Calculated properties

Ga2Zr6C (P2_1/c, monoclinic) by r²SCAN (remark: the magnetic order is undecided) → largest local moment 0.08 μ_B, net magnetization 0.07 T, abs(P(EF)) 16 %
WCd8Hg7Se8S8 (P1, triclinic) by r2SCAN+rVV10 → largest local moment 1.35 μ_B, net magnetization 0.00 T, abs(P(EF)) 0.00 %, energy of the lowest non-ferromagnetic order relative to the ferromagnetic state -15 meV per magnetic atom